## MgSeO4 (magnesium selenate) in Cmcm, #63
CHGNet 0.3.0 (machine-learned potential) results
lowest optical phonon at the zone centre (negative if imaginary): 97.65 cm⁻¹